| Formula | Case | Method | Remark | Result |
|---|---|---|---|---|
| Ge diffusion along the Σ7 (21-30)[0001] symmetric tilt grain boundary in hcp Ru | - | RPBE | the same calculation in r2SCAN missed its lab check | segregation energy from its most stable site in bulk Ru (negative if bound) -1.13 eV |
| As-on-Ga substitution close to the HfO<sub>2</sub>/GaAs(110) heterointerface | 1.1 Å deep in GaAs, measured from interface 2 (lower (110) face of GaAs against HfO<sub>2</sub>), 3 As + 1 O neighbours | r2SCAN | one site in one model; includes a wider rearrangement of the stack; the defect moves or rebonds away from this site; not converged with the cell's size; the same calculation in HSE06 missed its lab check | transition level above valence band of GaAs (0/-2) 0.64 eV |
| the third intermediate in the aqueous cleavage of the Sc-O bond of Sc(OH)F(H2O)-OSc(OH)2(H2O) (a cluster model of Sc2O3) by HF2⁻ | 3 further explicit waters, etchant at 1 mol/L, a path on which the metal first binds the new group; at this point: with the bond whole and a new group other than water on the metal | ωB97M-V/SMD//B3LYP-D4 | - | Sc-O Wiberg bond order (bond to the leaving group) 0.22; intrinsic atomic orbital charge on the central Sc 1.44 e; intrinsic atomic orbital charge on the leaving O -0.70 e |
| Cl adsorbed on the Al/Co-terminated (110) surface of CoAl with 6.6 preadsorbed H atoms per nm² | surface cell area 0.91 nm² | rev-vdW-DF2 | - | net Bader charge on the adsorbate -0.66 e; work function change on adsorption -0.06 eV; highest harmonic wavenumber of the adsorbate 226 cm-1 |
| beta-Si<sub>3</sub>N<sub>4</sub> | Ir<sub>Si</sub>, charge -2, spin 1/2, about C1 symmetry, nucleus: Si with 4 N at 1.66 to 1.78 Å, 2.78 Å from the atom with the most spin | PBEsol on HSE06 geometries | the ground state is unsure; the isotropic part lacks core polarization | isotropic ²⁹Si hyperfine coupling a 3.40 MHz; axial ²⁹Si hyperfine coupling b (A∥ = a + 2b) -2.01 MHz |
| F segregant at the N-terminated Cu(111)/WC-type TaN(0001) coincidence interface | area per solute 0.66 nm², supercell with 4:3 surface cells, rotation angle 30°, in-plane strains in TaN of -0.6% and -0.6% | RPBE | the same calculation in r2SCAN missed its lab check; an idealized interface, with no sites tried inside the TaN; the fracture surfaces are metastable | Rice-Wang change in the work of separation per solute atom (negative if embrittling) (solute on the TaN fracture surface) -4.24 eV |
| Hf-substituted R3m InGaZnO<sub>4</sub> (Zn-site fraction 4%, dopant density 4.9×10²⁰ cm⁻³) | Ga/Zn layer-ordered crystal, periodic neutral dopants, pristine r2SCAN cell, no SOC | LAK on r²SCAN geometries | not checked against measurements | dopant scattering potential for electrons (rms matrix element times cell volume, between states 0.50 Å⁻¹ apart and 0.80 eV from the band edge) 67 eV Å³ |
| a-InGaO (In:Ga = 1:2) | O atom (bonded to 3 In; 3.54 Å from the defect) at an O vacancy (charge +2; the missing O was bonded to 1 In and 2 Ga; nearest metals Ga at 1.8 Å, In at 2.1 Å, Ga at 2.6 Å, Ga at 3.2 Å and In at 3.3 Å) | HSE06 on r²SCAN geometries | such values missed their lab check; a learned potential made the glass; includes a lasting rearrangement of the glass | quadrupole coupling C_Q of ¹⁷O 4.99 MHz |